indium phosphide (InP) (F-43m, No. 216), Bi_P at the In core of the 30° Shockley partial dislocation, Burgers vector 1/6⟨112⟩, line along ⟨110⟩, glide plane (111), core structure: glide set, with its core atoms paired along the line, one defect per 16.7 Å of line; r²SCAN; nearest-neighbor distance of Bi at the dislocation core, charge state 0: 2.80 Å; Loewdin partial charge of the bismuth atom at the dislocation core, for overall defect charge 0: -0.05 e; core-centre distance of the minimum-energy site, charge 0: 3.6 Å; excess Voronoi volume of its most stable site in the clean dislocation core, for charge state 0: 3.9 %